Compound; Case; Functional; Remark; Outward kinetic energy left to the Cl once it has escaped (estimated after a recoil of 5.141 eV) [eV]; Outward kinetic energy left to the Cl once it has escaped (estimated after a recoil of 5.424 eV) [eV]; Outward kinetic energy left to the Cl once it has escaped (estimated after a recoil of 6.954 eV) [eV]
initially bare cubic TaN(100), then modified (added Cl: 10.4 per nm²); recoil ejection of Cl from the surface, outward normal impulse on an outermost chlorine atom bound to 1 surface tantalum atom, 0.77 nm² simulation cell at 0 K; r2SCAN molecular dynamics; "not checked against measurements; r2SCAN probably overstates the slab's magnetism"; 0.05; 0.35; 1.87